Calculated properties

Crystal, Space group, Functional, Atomic volume [Å3/atom]
CsYZnTe2S, Cmcm, r²SCAN, 32.8
ThIrP, I41md, r²SCAN, 20.1
CdMgPb2O6, "R3, no. 146", r²SCAN, 13.0
NiKO2, "I-42d, no. 122", r²SCAN, 14.0